Computed values

cubic Cs2SnBr6
functional: GGA-PBEsol
lattice parameter along the a axis: 10.81 Å
density: 4.547 g/cc
average nearest-neighbor distance: 2.890 Å
experimental value: a = 10.79 Å (J1_1 (K2PtCl6 type), diffraction)

RuSe2 in P-3m1, No. 164
functional: PET-OMAD-S (machine-learned potential)
remark: doubtful: it includes the strain energy of another functional's geometry
E − E_pyrite: 311.2 meV atom⁻¹

MoSn2S6 in C2/m, No. 12, (001) biaxial strain, ε = -3.6%
functional: rev-vdW-DF2
cell volume per atom: 20.4 Å³/atom

hexagonal close-packed Ta
functional: RPBE
frequency of the lowest Γ-point optical mode (negative values denote imaginary frequencies): -64.35 1/cm

2H-GaP
functional: r²SCAN
transverse acoustic velocity vT in polycrystalline form: 3.688 km s⁻¹
θD from elastic constants: 444.8 K
experimental value: GaP (F-43m): transverse speed of sound 3.75 km/s; GaP (zincblende, F-43m): Debye temperature 445 K

Pd
functional: vdW-DF
calculated bandgap energy: 0.00 eV
experimental value: band gap 0 eV (a metal, no gap)

Si2VMo2N5 in R3m, -1.5% uniaxial strain along [0001]
functional: GGA-PBEsol
N(E) within ~0.2 eV of EF: 0.470 states/eV per atom
E(ε) − E(0): 3.628 meV atom⁻¹
stress along the uniaxial loading direction (positive for tension): -8.725 GPa

K3TaNb2O9 in Cm, No. 8, (100) biaxial strain, ε = -1%
functional: HSE06@PBE
calculated minimum direct band gap: 4.278 eV